First-principles data

Formula	Method	Remark	Cahill–Pohl κ$_{min}$ at 300 K [W/(m K)]	Cahill-Pohl minimum thermal conductivity at high temperature [W/(m K)]	Compressional wave velocity [km/s]	S-wave velocity [km/s]
amorphous Si75Zr25 oxynitride with 40% N	r2SCAN+rVV10	a learned potential made the glass	1.2	1.5	6.96	3.85
amorphous Sb$_{59}$Te$_{12}$S$_{29}$	r2SCAN+rVV10	a learned potential made the glass; its conductivities tend to be high	0.28	0.29	2.43	1.32
amorphous Al54B26Si20 oxide	r2SCAN+rVV10	a learned potential made the glass	1.2	1.4	6.29	3.64
amorphous 60SnO$_2$·40ZnO	r2SCAN+rVV10	a learned potential made the glass	0.98	1.1	5.30	2.65
amorphous 77Al$_2$O$_3$·12Y$_2$O$_3$·11K$_2$O	r2SCAN+rVV10	a learned potential made the glass	1.2	1.5	6.92	3.83
amorphous 69.3ZrO$_2$·30.7La$_2$O$_3$	r2SCAN+rVV10	a learned potential made the glass	0.84	0.93	5.03	2.52
amorphous C38Si24B20N18 at 3.048 g/cm³	r2SCAN+rVV10	a learned potential made the glass	1.8	3.3	11.8	6.74
amorphous 69.1SiO$_2$·23.5Al$_2$O$_3$·7.4CaO	r2SCAN+rVV10	a learned potential made the glass	1.1	1.3	6.13	3.59
amorphous As24Se68Te8	r2SCAN+rVV10	a learned potential made the glass; its conductivities tend to be high	0.25	0.25	2.12	1.14
amorphous 65.5In$_2$O$_3$·11.5Al$_2$O$_3$·23HfO$_2$	r2SCAN+rVV10	a learned potential made the glass	0.92	1.0	5.06	2.56
amorphous B$_{55}$C$_{28}$H$_{17}$ (mass density 2.052 g cm⁻³)	r2SCAN+rVV10	a learned potential made the glass	1.9	3.4	11.0	6.54
amorphous 76.5SnO$_2$·23.5In$_2$O$_3$	r2SCAN+rVV10	a learned potential made the glass	0.93	1.0	5.08	2.58
amorphous 31.5Ta$_2$O$_5$·29.8Al$_2$O$_3$·38.7ZrO$_2$	r2SCAN+rVV10	a learned potential made the glass	0.98	1.1	5.13	2.77
amorphous 63Ta$_2$O$_5$·37La$_2$O$_3$	r2SCAN+rVV10	a learned potential made the glass	0.73	0.78	4.08	2.10
amorphous Ge$_{14}$As$_{16}$Se$_{70}$	r2SCAN+rVV10	a learned potential made the glass; its conductivities tend to be high	0.24	0.25	2.10	1.10
amorphous 87SiO$_2$·9.3CaO·3.6B$_2$O$_3$	r2SCAN+rVV10	a learned potential made the glass	1.0	1.1	5.51	3.30